Computed values

Calculations on YCuAlGa [Cmc21] with PET-OMat-S (machine-learned potential) yield a K_0 of 83 GPa.

With r2SCAN, we obtain for Hf3Ru4N7 [C2/m] a ⟨d⟩ from the Ru site to its 6 NNs of 2.182 Å.